Computed values

At the r2SCAN on r2SCAN+rVV10 geometries level, a free-standing (101) slab of polar orthorhombic (Pca21) ZrO<sub>2</sub> with 8 cation layers (1×2 slab, polar c axis, 1 added F⁻ at the positive face and as many F on O sites at the negative face per 74 Å² cell) (remark: not checked against measurements; includes the effect of the field from its faces' net charge) shows a surface excess energy per unit area, averaged over the top and bottom surfaces and referenced to the crystal and free HF and H<sub>2</sub>O at 0 K of 1.369 J/m2, an E<sub>rel</sub> w.r.t. bulk monoclinic P21/c, HF(g) and H<sub>2</sub>O(g) at 0 K of 445.9 meV per cation and a ΔE per added surface charge pair vs. the bare slab (HF consumed, H<sub>2</sub>O released, ΔE < 0 is favorable) of -4.930 eV.

At the r2SCAN with HSE06 band edges level, titanium substituting for lanthanum in A-type lanthana (remark: a charge may not be stable; a further charge may be stable; this method missed its lab check) shows a lowest stable net charge of -5 e.